{"compound": "amorphous InZnO_x (In/Zn = 1/2)", "system": "O atom (bonded to 1 In and 3 Zn; 2.83 Å from the defect) at an O vacancy holding two H (charge 0; as two H on metals; the missing O was bonded to 1 In and 3 Zn; nearest metals Zn at 1.9 Å, Zn at 2.0 Å, In at 2.1 Å, Zn at 2.7 Å and Zn at 2.9 Å)", "method": "LAK on r²SCAN geometries", "remark": "such values missed their lab check; a learned potential made the glass", "quadrupole coupling C_Q of ¹⁷O [MHz]": -1.62}
{"compound": "amorphous GaZnO_x (Ga/Zn = 1/5)", "system": "O atom (bonded to 4 Zn; 3.45 Å from the defect) at interstitial H (charge -1; as a hydroxyl; nearest metals Zn at 2.4 Å, Zn at 2.5 Å, Zn at 2.6 Å, Zn at 2.6 Å and Zn at 2.8 Å)", "method": "DFT-r2SCAN", "remark": "such values missed their lab check; a learned potential made the glass; it may ionize in a larger cell; metals trap two of the electrons, and in HSE06 such forms are almost never as stable as charge +1; includes a lasting rearrangement of the glass", "quadrupole coupling C_Q of ¹⁷O [MHz]": -2.52, "field-gradient asymmetry η": 0.80}
{"compound": "amorphous Ga2O3", "system": "O atom (neighbours Ga at 1.82 Å (which has 4 O), Ga at 1.83 Å (4 O), Ga at 2.18 Å (5 O); 2.43 Å from the defect) at an O vacancy (charge +2; the missing O was bonded to 3 Ga; nearest metals Ga at 1.9 Å, Ga at 2.1 Å, Ga at 2.4 Å, Ga at 3.5 Å and Ga at 3.5 Å)", "method": "DFT-r2SCAN", "remark": "such values missed their lab check; a learned potential made the glass", "quadrupole coupling C_Q of ¹⁷O [MHz]": 6.85, "field-gradient asymmetry η": 0.07}
{"compound": "amorphous In-Ga oxide (In:Ga = 1:1)", "system": "O atom (bonded to 2 In and 1 Ga; 2.90 Å from the defect) at interstitial H (charge +1; as a hydroxyl; nearest metals Ga at 2.3 Å, Ga at 2.4 Å, Ga at 2.7 Å, Ga at 2.8 Å and In at 2.9 Å)", "method": "DFT-r2SCAN", "remark": "such values missed their lab check; a learned potential made the glass", "quadrupole coupling C_Q of ¹⁷O [MHz]": 5.41, "field-gradient asymmetry η": 0.17}